Simulation summary

We ran harmonic transition-state theory on rev-vdW-DF2 on the reaction IrH(PF3)* → IrH* + PF3* on Ir(111) (remark: this method missed its lab check on barriers; an earlier saddle may be higher) and found that its log10 of the forward rate constant in s⁻¹ (200 °C) is 5.1, its log10 of the forward rate constant in s⁻¹ (300 °C) is 6.4, its log10 of the forward rate constant in s⁻¹ (400 °C) is 7.3 and its log10 of the backward rate constant in s⁻¹ (300 °C, per site at unit coverages) is 6.5.